First-principles data

Mg6Zr3Sc5 [Amm2], ordering with Amm2 symmetry, 25% of pairs unlike | MVS | electronic DOS in a window of about ±0.4 eV centered on the Fermi energy 0.680 states/eV per atom